hexagonal Cs6NiCdO2 [P-6m2, hexagonal], under biaxial strain of -1.5% in the (10-10) plane / PBE (remark: doubtful: the cells may be in different spin or electronic states, so their differences needn't come from the stated change) / maximum atom-resolved spin moment 0.818 Bohr magnetons / strain energy per atom -2.915 meV/atom
TiNbO4 [I-4m2] / HSE06 / maximum atom-resolved spin moment 0.622 Bohr magnetons
FeCo2Ga [Cmmm] / r²SCAN / maximum atom-resolved spin moment 2.988 Bohr magnetons
monoclinic HfVSn2S8 [C2/m, monoclinic] / HSE06 / maximum atom-resolved spin moment 0.954 Bohr magnetons
rhombohedral SrNi2HfO6 [R-3c, rhombohedral] / r²SCAN / maximum atom-resolved spin moment 1.010 Bohr magnetons
orthorhombic CaCr2Ge2 [Fddd, orthorhombic] / PBE / maximum atom-resolved spin moment 2.530 Bohr magnetons
monoclinic CdCrMnO4 [C2/c, monoclinic], [100], [010] shear strain component = +1.8% / AM05 / maximum atom-resolved spin moment 3.563 Bohr magnetons
tetragonal Cu2FeF6 [P4_2/mnm, tetragonal] / PBE+U / maximum atom-resolved spin moment 4.360 Bohr magnetons